DFT results

The (110) surface of Y11Ni4In9 (Cmmm) (terminated by half a layer of Y over YIn) was studied in r2SCAN, where its outward relaxation of surface Y atoms relative to the slab center equals -0.03 angstrom. The (011) surface of SrZr(PO4)2 (P-1) (terminated by O (out of 3 O) over 2 O (out of 3 O) and O) was studied in r2SCAN, where its outward relaxation of surface O atoms relative to the slab center equals -0.06 angstrom. Within r2SCAN+rVV10, the (10-10) surface of BaMg2P2 (P-3m1) (terminated by half a layer of Ba over MgP) is found to have an outward relaxation of surface Ba atoms relative to the slab center of -0.06 angstrom. The (10-10) surface of YNb3S6 (P6_3/mcm) (terminated by NbS2 over YNbS2) was studied in r2SCAN, where its outward relaxation of surface Nb atoms relative to the slab center equals -0.28 angstrom and its outward relaxation of surface S atoms relative to the slab center equals 0.09 angstrom. The (10-1) surface of Ba2GaGeN (P21/m) (ending in Ge over Ba) was studied in r2SCAN+rVV10, where its outward relaxation of surface Ge atoms relative to the slab center equals -0.29 angstrom. Within r2SCAN, the (0001) surface of SrZn2As2 (P-3m1) (ending in Zn over As) is found to have an outward relaxation of surface Zn atoms relative to the slab center of -0.25 angstrom. Within r2SCAN, the (11-26) surface of ScCrN2 (R-3m) (terminated by N over ScCr) is found to have an outward relaxation of surface N atoms relative to the slab center of -0.21 angstrom. Within r2SCAN, the (110) surface of LaGaTiO5 (C2/c) (ending in O over LaGaO) is found to have an outward relaxation of surface O atoms relative to the slab center of -0.08 angstrom.